| crystal | system | functional | remark | result |
|---|---|---|---|---|
| cubic diamond (carbon) | Na at an interstitial site (Naᵢ), net charge +1 per defect, number density 1 x 10^20/cm^3, scattering by free charge carriers excluded | HSE06 (partly with r2SCAN force constants) + T-matrix and Boltzmann transport | the same calculation in r2SCAN missed its lab check on dopants that give free carriers; from a small supercell, whose images affect the defect strongly | average phonon-defect scattering rate at 4 THz due to force-constant changes only 0.70 ns⁻¹; average phonon-defect scattering rate at 6 THz due to force-constant changes only 3.9 ns⁻¹; average phonon-defect scattering rate at 8 THz due to force-constant changes only 14 ns⁻¹; average phonon-defect scattering rate at 12 THz due to force-constant changes only 82 ns⁻¹; average phonon-defect scattering rate at 16 THz due to force-constant changes only 140 ns⁻¹; average phonon-defect scattering rate at 24 THz due to force-constant changes only 240 ns⁻¹ |
| cubic aluminum monophosphide | Ge-on-P substitution (Ge_{P}), net charge -1 per defect, number density 1 x 10^20/cm^3, scattering by free charge carriers excluded | PBEsol (partly with r2SCAN force constants) + T-matrix and Boltzmann transport | the same calculation in r2SCAN missed its lab check on dopants that give free carriers; the defect's scattering is probably a little low | average phonon-defect scattering rate at 1 THz due to force-constant changes only 0.025 ns⁻¹; average phonon-defect scattering rate at 1.5 THz due to force-constant changes only 0.14 ns⁻¹; average phonon-defect scattering rate at 2 THz due to force-constant changes only 0.58 ns⁻¹; average phonon-defect scattering rate at 3 THz due to force-constant changes only 18 ns⁻¹; average phonon-defect scattering rate at 4 THz due to force-constant changes only 56 ns⁻¹; average phonon-defect scattering rate at 6 THz due to force-constant changes only 38 ns⁻¹ |